HSE06 on r2SCAN geometries run on amorphous Ga-Zn oxide (Ga:Zn = 1:1), O atom (bonded to 1 Ga and 3 Zn; 3.94 Å from the defect) at interstitial H (charge +1; as a hydroxyl; nearest metals Zn at 2.3 Å, Zn at 2.4 Å, Zn at 2.5 Å, Zn at 2.8 Å and Zn at 3.2 Å) (remark: such values missed their lab check; a learned potential made the glass) finished: ¹⁷O C_Q = 2.09 MHz
DFT (r2SCAN) run on amorphous InGaZnO4, O atom (bonded to 1 Ga and 3 Zn at 1.90 to 2.08 Å), defect-free, quenched sample 3 (remark: such values missed their lab check; a learned potential made the glass) finished: ¹⁷O C_Q = -3.33 MHz, EFG asymmetry parameter η = 0.64
DFT (r2SCAN) run on amorphous indium gallium zinc oxide with an atomic ratio of In:Ga:Zn = 3:1:2, O atom (bonded to 2 In and 1 Ga; 3.13 Å from the defect) at an O vacancy holding one H (charge +1; as H on metal; the missing O was bonded to 2 In and 2 Zn; nearest metals Zn at 1.8 Å, In at 2.1 Å, In at 2.5 Å, Zn at 2.6 Å and In at 3.1 Å) (remark: such values missed their lab check; a learned potential made the glass) finished: ¹⁷O C_Q = 5.44 MHz, EFG asymmetry parameter η = 0.45
LAK on r2SCAN geometries run on amorphous indium gallium zinc oxide with an atomic ratio of In:Ga:Zn = 1:2:1, O atom (bonded to 3 Ga; 2.56 Å from the defect) at interstitial H (charge +1; as a hydroxyl; nearest metals In at 2.7 Å, Ga at 2.9 Å, In at 2.9 Å, Ga at 3.2 Å and Ga at 3.3 Å) (remark: such values missed their lab check; a learned potential made the glass; includes a lasting rearrangement of the glass) finished: ¹⁷O C_Q = 5.00 MHz
HSE06 on r2SCAN geometries run on amorphous indium gallium zinc oxide with an atomic ratio of In:Ga:Zn = 1:1:2, O atom (bonded to 1 In, 1 Ga and 2 Zn at 1.87 to 2.17 Å), defect-free, quenched sample 4 (remark: such values missed their lab check; a learned potential made the glass) finished: ¹⁷O C_Q = 2.50 MHz
HSE06 on r2SCAN geometries run on amorphous Ga-Zn oxide (Ga:Zn = 2:1), O atom (bonded to 3 Ga and 1 Zn at 1.82 to 2.25 Å), defect-free, quenched sample 2 (remark: such values missed their lab check; a learned potential made the glass) finished: ¹⁷O C_Q = -3.62 MHz
HSE06 on r2SCAN geometries run on amorphous In-Ga-Zn oxide (In:Ga:Zn = 3:1:1), O atom (bonded to 3 In and 1 Zn at 2.03 to 2.32 Å), defect-free, quenched sample 1 (remark: such values missed their lab check; a learned potential made the glass) finished: ¹⁷O C_Q = -2.46 MHz
DFT (r2SCAN) run on amorphous In-Ga-Zn oxide (In:Ga:Zn = 1:3:6), O atom (bonded to 2 In, 1 Ga and 1 Zn; 3.40 Å from the defect) at an O vacancy holding one H (charge -1; as H on metal; the missing O was bonded to 1 In, 1 Ga and 1 Zn; nearest metals Ga at 2.1 Å, Zn at 2.3 Å, Zn at 3.1 Å, In at 3.4 Å and Zn at 3.5 Å) (remark: such values missed their lab check; a learned potential made the glass; it may ionize in a larger cell; metals trap two of the electrons, and in HSE06 such forms are almost never as stable as charge +1) finished: ¹⁷O C_Q = 4.13 MHz, EFG asymmetry parameter η = 0.42
DFT (r2SCAN) run on amorphous indium-zinc oxide (5:1 In:Zn), O atom (bonded to 4 In; 3.07 Å from the defect) at an O vacancy (charge +2; the missing O was bonded to 2 In and 1 Zn; nearest metals In at 1.9 Å, Zn at 2.0 Å, In at 2.2 Å, In at 3.0 Å and In at 3.2 Å) (remark: such values missed their lab check; a learned potential made the glass; the structure isn't a minimum in HSE06) finished: ¹⁷O C_Q = 3.07 MHz, EFG asymmetry parameter η = 0.49
HSE06 on r2SCAN geometries run on amorphous form of Ga2O3, O atom (bonded to 3 Ga at 1.85 to 1.99 Å), defect-free, quenched sample 2 (remark: such values missed their lab check; a learned potential made the glass) finished: ¹⁷O C_Q = 5.19 MHz
LAK on r2SCAN geometries run on amorphous Ga-Zn oxide (Ga:Zn = 5:1), O atom (bonded to 4 Ga; to 3 Ga without the defect; 2.91 Å from the defect) at an O vacancy holding one H (charge -1; as H on metal; the missing O was bonded to 3 Ga; nearest metals Ga at 1.5 Å, Ga at 1.7 Å, Ga at 1.9 Å, Ga at 3.3 Å and Ga at 3.5 Å) (remark: such values missed their lab check; a learned potential made the glass; metals trap two of the electrons, and in HSE06 such forms are almost never as stable as charge +1) finished: ¹⁷O C_Q = 3.09 MHz
HSE06 on r2SCAN geometries run on amorphous indium gallium zinc oxide with an atomic ratio of In:Ga:Zn = 2:3:1, O atom (bonded to 1 In and 2 Ga at 1.80 to 2.19 Å), defect-free, quenched sample 1 (remark: such values missed their lab check; a learned potential made the glass) finished: ¹⁷O C_Q = 4.54 MHz